| crystal | symmetry | theory | remark | excess enthalpy over a mechanical mixture of Fm-3m LiH and Fm-3m NaH [meV/atom] |
|---|---|---|---|---|
| Na3LiH4 | Pm-3m | DFT-PBEsol | doubtful: the cell and its end members may not have kept one structure | 43.15 |